Simulation summary

## MgMnW2O8 [P2], 1 + 1 superlattice
HSE06 hybrid DFT results
remark: not the ground state
calculated bandgap energy: 3.2 eV

## SmScAs2 [R-3m]
DFT (PBEsol) results
calculated bandgap energy: 0.0 eV

## K2BrCl [P4/mmm], superlattice period 1 + 1
GW (G0W0@HSE06) results
calculated bandgap energy: 7.8 eV

## Mg2TiGeO6 [C2/m], 1 + 1 superlattice
HSE06 hybrid DFT results
calculated bandgap energy: 3.9 eV

## YbNi2As2 [I4/mmm]
HSEsol results
calculated bandgap energy: 0.0 eV

## SnSi2Ge2C [Pm], 1 + 1 superlattice
HSE06 hybrid DFT results
calculated bandgap energy: 0.0 eV

## NbSeS [P-3m1], superlattice period 2 + 2
rev-vdW-DF2 results
calculated bandgap energy: 0.0 eV

## Zr8Rh2CuAg [Pmma], superlattice period 2 + 2
DFT-LDA results
calculated bandgap energy: 0.0 eV